Compound, Space group, Method, Formation enthalpy [eV atom⁻¹]
rhombohedral NiPd2Sc4Zn, "R-3m, rhombohedral", PET-OMat-S (machine-learned potential), -0.65
rhombohedral Al2As2In4P3Sb, "R3, rhombohedral", PET-OMAD-S (machine-learned potential), -0.22
tetragonal MoRu2Ti3, "P4/mmm, tetragonal", r²SCAN+SOC, -0.58
Y2Ni7, R-3m, MACE-MPA-0 (machine-learned potential), -0.37